Q: What does HISS give for a Mg–H defect pair (Mg_Hf–H_i) in baddeleyite-type hafnium oxide (net spin 1 μB at charge -2 and 0 μB at charge -3, in a metastable form at charge -2) (remark: one charge is never the lowest (negative U); the pair isn't bound at some charges; this method missed its lab check)?
A: The transition level above valence band (-2/-3) is 3.90 eV and the transition level below conduction band (-2/-3) is 2.68 eV.

Q: What does DFT (PBEsol) give for P21/c Hf0.5Zr0.5O2 with N substituting on 3.12% of anion sites, charge-balanced by O vacancies at 1.56% site concentration (clamped to the polar phase's (001) plane at -2% biaxial strain, in its own lowest orientation, one quasi-random Hf16Zr16O61N2 cell) (remark: not checked against measurements)?
A: The shortest edge of the pseudocubic cell is 4.935 Å, the middle edge of the pseudocubic cell is 5.134 Å and the longest edge of the pseudocubic cell is 5.371 Å.

Task: estimate the DFT (PBEsol) result for Cu at the W Σ3 (112) symmetric tilt GB with [1-10] tilt axis (bcc) (one solute atom per 0.74 nm²) (remark: only its sign in r2SCAN was checked against measurements).
Answer: Rice-Wang change in the work of separation per solute atom (negative if embrittling) (solute left where the cleavage finds it) -1.02 eV

Task: estimate the r2SCAN on HSE06 geometries result for a Ga–vacancy defect pair (Ga_Al–v_N) in aluminum nitride (charge +2, spin 1/2, about Cs symmetry, nucleus: N with 4 Al at 1.84 to 1.92 Å, 3.71 Å from the atom with the most spin, mean of 2 alike).
Answer: quadrupole coupling eQVzz/h of ¹⁴N 0.47 MHz and net spin on the atom (in its Voronoi cell) 0.031 electrons

Q: What does r2SCAN meta-GGA give for Pt on Ga's site in zinc-blende GaAs [F-43m] (in its lowest form at each charge) (remark: the spin is unsure)?
A: The relaxation volume (charge 0) is 0.2 Å³, the slope of the formation energy with tensile biaxial strain in the (001) plane (charge 0) is -1 meV/% and the slope of the formation energy with tensile strain under uniaxial stress along [110] (charge 0) is 0 meV/%.

Task: estimate the r2SCAN on r2SCAN+rVV10 geometries result for a C atom (in C9H21O3Ti; bonded to 3 H and C; one of 6 alike) of the adsorbed product of the step N-H* + Ti(OiPr)4 → N-Ti(OiPr)3* + iPrOH on NH-terminated TiN(111) (1 ML of NH on the sites of the next N layer) (coverage 1.08 per nm²) (remark: an idealized termination; the product may have lower forms).
Answer: Bader charge of C (ground state) -0.04 e and range of the initial-state C 1s shifts over the like atoms (highest less lowest) 0.13 eV

Task: estimate the RPBE at r2SCAN's lattice result for an Y–H defect pair (Y_Ge–H_i) in alpha-quartz germanium dioxide (charge 0, C1 symmetry, local vibrational mode: the highest of 4, mainly a stretch of O-H).
Answer: harmonic wavenumber (72-site cell, one k-point) 3283 cm-1

Task: estimate the HSE06 hybrid DFT result for interstitial Li in MgAl2O4 spinel [Fd-3m].
Answer: distance from the Li atom to its nearest neighbour, Mg (charge +1) 2.04 Å